DFT-r2SCAN run on AlAsGe14 (R3m, rhombohedral) finished: mean atomic volume = 23 Å³/atom